{"compound": "InGaZnO4 with an amorphous structure", "system": "O atom (bonded to 3 In and 1 Zn at 1.93 to 2.18 Å), no defects, quench #8", "method": "r2SCAN with semicore states", "remark": "such values missed their lab check; a learned potential made the glass", "quadrupole coupling C_Q of ¹⁷O [MHz]": 1.49}